compound	space group	system	functional	result
K2LiS4V	Fddd	+2% biaxial strain in the (001) plane	PET-MAD-S 1.6 (machine-learned potential)	energy relative to the unstrained cell 2.314 meV/atom; mean in-plane stress, positive in tension 0.691 GPa
YNbO4	P2/c	+1% biaxial strain in the (010) plane	RPBE	energy relative to the unstrained cell 2.168 meV/atom; mean in-plane stress, positive in tension 2.643 GPa
Ge7Si	Amm2	+2.25% shear strain between [001] and [100]	Tersoff (force field)	energy relative to the unstrained cell 2.375 meV/atom; shear stress 1.516 GPa
GeO4PbSr	P2_12_12_1	+2.25% biaxial strain in the (010) plane, other dimensions held	PET-MAD-S 1.6 (machine-learned potential)	energy relative to the unstrained cell 7.725 meV/atom; mean in-plane stress, positive in tension 3.305 GPa
Li4Cl3Br	C2/m	-1.2% biaxial strain in the (010) plane	DFT (PBE)	energy relative to the unstrained cell 1.139 meV/atom; mean in-plane stress, positive in tension -0.877 GPa
ordered HgSe0.5Te0.5	R3m	+2% uniaxial strain along [0001]	Stillinger-Weber (force field)	energy relative to the unstrained cell 1.984 meV/atom; uniaxial stress, positive in tension 1.038 GPa
Sb2Se2Te	-	atomically thin sheet, -3% biaxial strain in its plane	r2SCAN meta-GGA	energy relative to the unstrained cell 16.64 meV/atom; mean in-plane stress, positive in tension -3.129 N/m
CoFe7	Im-3m	-1.2% biaxial strain in the (001) plane	EAM (force field)	energy relative to the unstrained cell 1.955 meV/atom; mean in-plane stress, positive in tension -2.216 GPa